Computed values

CuBO2 [I-42d], Cl on O's site, in the growth that favours it most
functional: r2SCAN with HSE06 band edges
charge-state +1 formation energy (EF at the VB maximum): 2.18 eV
charge-state 0 formation energy (EF at the VB maximum): 5.02 eV